Simulation summary

compound & space group & system & theory & result \\
\hline
Tl2TiFCl4 & P4/mmm & S substituting for Cl, 1 in 16 & HSE & unit cell dimension a 7.588 Å; unit-cell parameter c 3.955 Å; mean nearest-neighbor distance dNN of the dopant site 2.147 Å; relative variation of the volume per atom -0.531 % \\
LaCoZn & P31m & neutral La vacancy, 27-atom cell & HSE & near-Fermi-level density of states (DOS, window half-width ≈ 0.4 eV) 0.507 states/eV per atom \\
PtAu2Sn3 & R-3c & - & HSE & near-Fermi-level density of states (DOS, window half-width ≈ 0.4 eV) 0.289 states/eV per atom \\
Ti₅RuAlC₃ & R3m, no. 160 & N_{C} (site 3 of 3), 1/12 substitution & r²SCAN & unit cell dimension a 3.034 Å; unit-cell parameter c 47.25 Å; mean dopant-site bond length (CN = 6) 2.102 Å; relative variation of the volume per atom -0.490 % \\